Computed values

We ran r²SCAN-L on tetragonal BaPd₄Ge₄ (space group #87) (remark: doubtful: it includes the strain energy of another functional's geometry) and found that its ΔEf is -0.5 eV atom⁻¹.
We ran DFT-PBEsol on Fe_Co in cubic CrMn₂Co (space group #225) (1 in every 8 substituted) (remark: doubtful) and found that its density of electronic states g(E) within roughly 0.4 eV on either side of the Fermi level is 0.696 states/eV per atom, its spin polarisation in the vicinity of the Fermi level is 37.91 %, its net μ_spin per cell is 37.88 μB and its largest on-site spin moment is 2.304 μB.
When a (0001)-oriented surface of rhombohedral NiAu₄Sn₁₀ (space group #166) (film thickness 19.9 Å) is calculated with DFT-r2SCAN, the density of electronic states g(E) within roughly 0.2 eV on either side of the Fermi level is 0.433 states/eV per atom.
We ran DFT-r2SCAN on Au_Zn in rhombohedral NaZnSeH (space group #166) (1 in every 8 substituted) (remark: doubtful) and found that its avg. dopant–NN distance is 1.601 Å.